First-principles data

| crystal | symmetry | lab value | method | result |
|---|---|---|---|---|
| monoclinic NaH₂F₃ | No. 11 | - | GGA-PBE | calculated band gap 6.97 eV |
| ZnMnO2(OH)2 | Pm | - | r2SCAN+rVV10 | formation energy -1.56 eV/atom |
| Zr3Al | Pm-3m | Young's modulus = 135 GPa (L1_2) | r2SCAN meta-GGA | shear modulus 59 GPa; Young's modulus 149 GPa |
| tetragonal CoTeO₂F₂ | No. 109 | - | r2SCAN meta-GGA | density 5.32 g/cm³; energy above competing phases 98 meV/atom; cohesive energy 3.97 eV/atom |